Calculated properties

- LaNi2 (I4/mmm): r²SCAN density 7.66 g/cm³, cohesive energy 4.63 eV/atom, states at Fermi level 0.631 per eV per atom
- InAl4Sb5 (Imm2): G₀W₀@r2SCAN least direct gap by G0W0 from r2SCAN 1.84 eV, excess of the least direct gap over the band gap by G0W0 from r2SCAN 0.14 eV
- CuZnGe (F-43m): GGA-PBEsol density 7.26 g/cm³, states at Fermi level 0.30 per eV per atom
- yavapaiite-type BaO8P2Sn: HSE calculated least direct gap 6.16 eV [measured: optical gap = 3.65 eV (UV absorption edge, UV-Vis absorption)]
- Cl2Nb2SeTe (P3m1): r2SCAN+D4 volume 23 Å³ per atom
- Ga2SeS (P63mc): HSE calculated band gap 2.0 eV
- LiHg(BF4)F2 (P1), wavelength: 532: at 532 nm, r2SCAN carried to HSE06's gap by Miller's rule phase-matched effective d at 532 nm in the best direction 0.52 pm/V, phase-matched d²/n³ at 532 nm 0.096 pm²/V², powder's d at 532 nm 0.42 pm/V, largest d for like polarisations at 532 nm 0.77 pm/V
- AlAuSr (P213): PBEsol with the coupling to phonons Sommerfeld coefficient γ 2.28 mJ/(mol K²)
- LiN4Ti3 (I4/mmm): r²SCAN net moment 0.0 μB per atom
- LaN3Tc (Pm-3m): r2SCAN+rVV10 volume 12 Å³ per atom
- CrRbSe4Sn (Pm): r2SCAN+rVV10 (remark: or more) hole mass in the heaviest direction 50 mₑ
- Ho2Ge2O7 (P41212): HSE (remark: 4f levels left out) calculated band gap 5.8 eV
- Os2TaZn (Fm-3m): r²SCAN net moment 0.0 μB per atom
- CdSb2Se (P63/mmc): HSE06 with spin-orbit coupling band gap by HSE06 with spin-orbit coupling 0.24 eV, inversion energy by HSE06 (negative if inverted) -0.62 eV, topological band gap by HSE06 0.24 eV
- HHgO4S (P21/c): HSE06+D3 calculated least direct gap 4.66 eV, density 4.98 g/cm³, energy above competing phases 7 meV/atom
- alpha-PbO2-type O2Sn: r2SCAN, of the electrons alone birefringence 0.042, refractive index 2.046 [measured: O2Sn (cassiterite (tetragonal), P42/mnm): size of the birefringence = 0.096; O2Sn (tetragonal, P42/mnm): refractive index = 1.997 (293 K)]
- Ta3Sb (Pm-3n): r²SCAN phonon-limited resistivity at 300 K along the best direction in r2SCAN 63.55 μΩ cm
- BaMgSb2 (P21/m): r2SCAN+rVV10 density 5.19 g/cm³, energy above competing phases -5 meV/atom, cohesive energy 3.35 eV/atom, states at Fermi level 0.01 per eV per atom
- orthorhombic Bi2Se3, gap: G0W0, wavelength: 589, thickness: 500: r2SCAN with spin-orbit coupling, by independent particles and with the shift to G0W0's gap spread of the onset of absorption between polarisations with spin-orbit coupling 0.15 eV, absorption coefficient at 589 nm with spin-orbit coupling 43.95 per μm, limiting solar efficiency of a film 500 nm thick with spin-orbit coupling 31.4 %, electronic permittivity by independent particles with spin-orbit coupling 17.36
- B3NaO5 (C2): r2SCAN+rVV10 energy of formation -2.5 eV per atom [measured: Na2B6O10 (phase not stated): formation enthalpy = -4580.6 kJ/mol]
- HfSeIBr (Pnma): r2SCAN+rVV10, averaged at 300 K mean hole mass 1.049 mₑ
- CIn2O5 (Cm): r²SCAN density 5.40 g/cm³, energy above competing phases 43 meV/atom, cohesive energy 4.95 eV/atom
- IMoO6Rb (Pna21): at 0 K, r2SCAN largest clamped Pockels coefficient r 34.31 pm/V, largest clamped n³r 266.1 pm/V, clamped n³r over the permittivity along the field in the best direction 12.42 pm/V
- H2S (Fmm2): HSE calculated band gap 4.8 eV